aniline adsorbed on bare Ge(111), with adatoms and rest atoms (2×2), coverage 0.60 per nm², intact by r2SCAN+rVV10 (remark: a bond of the surface opens) -> shortest adsorbate–surface N–Ge distance 2.13 Å, largest Δd(C-N) on adsorption 0.054 Å, largest Δd(N-H) on adsorption 0.013 Å, largest change in C–C bond distance upon adsorption -0.011 Å
decomposition of adsorbed CCHCO to adsorbed CHC and adsorbed CO on the Ir(100) surface by harmonic transition-state theory on rev-vdW-DF2 (remark: this method missed its lab check on barriers) -> log10 k_fwd (s⁻¹) at 200 °C 10.8, log10 k_fwd (s⁻¹) at 300 °C 11.2, log10 k_fwd (s⁻¹) at 400 °C 11.5, log10 of the reverse rate constant in s⁻¹ at 300 °C, per site at unit coverages -0.9
hydroxylated α-phase Al₂O₃(0001) at 15.3 bridging OH per nm², reaction O-H* + (O)2Zr(C5H5)(NMe2)* → (O)3Zr(C5H5)* + HNMe2 (later ligand exchange; following O-H* + ZrCp(NMe2)3 → O-Zr(C5H5)(NMe2)2* + HNMe2 and then O-H* + O-Zr(C5H5)(NMe2)2* → (O)2Zr(C5H5)(NMe2)* + HNMe2; the grafted Zr is bonded to three O of the surface), slab area 1.37 nm² per cell by rev-vdW-DF2//r2SCAN+rVV10 (remark: not checked against measurements; the proton has already passed before the step; the starting fragment isn't quite the equation's) -> ΔE_rxn (to separated products) 1.05 eV, energy of reaction to the adsorbed products, without desorption 0.66 eV, desorption energy of the gas-phase product 0.39 eV
rutile SnO2 in P42/mnm, Al on Sn's site next to Ga on Sn's site, charge -1, spin 1/2, about Cs symmetry, nucleus: Sn with 6 O at 2.04 to 2.11 Å, 3.6 Å from the atom with the most spin by HSE06 (remark: the isotropic part lacks core polarization) -> principal ¹¹⁹Sn hyperfine coupling constant of smallest magnitude 12.7 MHz, intermediate-magnitude principal value of the ¹¹⁹Sn hyperfine tensor 14.0 MHz, largest-magnitude principal value of the ¹¹⁹Sn hyperfine tensor 14.4 MHz